## ordered W$_{0.25}$Mo$_{0.75}$SSe$_{0.5}$Te$_{0.5}$ (P3m1, trigonal), P3m1-type order, 8% pairs of dissimilar atoms
rev-vdW-DF2 results
E$_{rel}$ (reference: P3m1 ordering, 0% unlike pairs): -1.269 meV atom⁻¹